{"compound": "amorphous InGaZnO4 of low density (5.53 g/cm³)", "system": "O atom (neighbours Ga at 1.82 Å (which has 4 O), Zn at 1.86 Å (4 O), Zn at 1.99 Å (3 O); 2.78 Å from the defect) at interstitial H (charge -1; as H on metal; nearest metals Zn at 1.7 Å, Zn at 1.7 Å, Ga at 3.3 Å, Zn at 3.5 Å and In at 3.7 Å)", "method": "LAK ΔSCF on r2SCAN geometries", "remark": "not checked against measurements; a learned potential made the glass; usually not the lowest form at this charge; without the cell's charged background, about 0.2 eV higher per unit of positive charge", "O 1s core-level shift (CLS) from the mean O binding energy in the pristine film [eV]": -0.18}